Compound, Symmetry, System, Theory, Remark, Result, experiment
InAl4N4Sb, #82, -, DD-RSH-CAM, -, calculated Eg 1.9 eV, -
Cd2HgS2Te, Imm2, "(100) surface, 12.9 Å film", DFT-HSE06, -, ionization potential (IP) 6.0 eV, -
Bi2AsS, #166, -, DFT-r2SCAN, -, unit-cell edge length a 4.047 Å; unit cell dimension c 22.18 Å; density 8.314 g cm⁻³; mean nearest-neighbour (NN) spacing 2.971 Å; shortest interatomic distance 2.963 Å, -
La2YNi2B2N3, #139, "(100) surface, 5.5 Å film", HISS, doubtful: it includes the strain energy of another functional's geometry, surface energy σ 1.7 J m-2, -
cadmium tin sulfide Cd3SnS4, #123, "neutral V_{Cd} center (site 2 of 2), 32-atom cell, from the pure elements", PET-OMAD-S (machine-learned potential), -, energy of formation 1.2 eV, -
lead tin mercury telluride Pb2Sn3HgTe6, #2, "neutral V_{Te} center (next to 2 Hg, 1 Pb and 3 Sn), 36-atom cell, from the pure elements", DFT-PBEsol, -, energy of formation 0.8 eV, -
cadmium zinc oxide Cd2ZnO3, #44, "S_{O} center (next to 3 Cd and 1 Zn), 6.67% S", DFT-HSE06, -, calculated maximum bandgap in the neighbourhood of the Fermi energy 1.272 eV; calculated electronic gap between occupied and empty levels 1.272 eV, -
TaRhNi2, P4/mmm, -, DFT-r2SCAN, -, bulk elastic modulus 255 GPa, -
lead tin sulfide PbSn5S6, #12, -, DFT-r2SCAN, -, mean atomic volume 25 Å³/atom, -
Ag6Al, R-3, "(0001) surface, 9.3 Å film", r2SCAN+SOC, -, work function 4.6 eV, -
Ga3P2As, #9, "neutral As_{P} center (site 1 of 2), 36-atom cell, from the pure elements", MACE-MPA-0 (machine-learned potential), -, energy of formation 0.2 eV, -
barium sulfide BaS3, #41, -, DFT-HSE06, -, density 3.365 g cm⁻³; mean nearest-neighbour (NN) spacing 2.327 Å; b 8.552 Å; unit cell dimension c 7.611 Å; mean shortest distance from S to any other atom 2.058 Å, "BaS3 (P-421m): density 3.94 g/cm³ (single crystal, X-ray density, X-ray diffraction)"
Zr-Zn-In compound Zr2ZnIn, #139, "(100) surface, 4.3 Å film", r2SCAN+SOC, doubtful: it includes the strain energy of another functional's geometry, surface energy σ 1.5 J m-2, -
barium copper silicide BaCu2Si, #59, "(100) surface, 12.5 Å film", DFT-PBEsol, doubtful, electronic DOS in a window of about ±0.2 eV centered on the Fermi energy 0.393 states/eV per atom, -
manganese nickel fluoride MnNiF6, #148, "(11-20) surface, 7.4 Å film", HISS, -, net spin moment 0.6 μB/atom, -
HfZrSSe3, #156, -, r2SCAN+D3(BJ), -, unit-cell edge length a 3.739 Å; unit cell dimension c 24.43 Å, -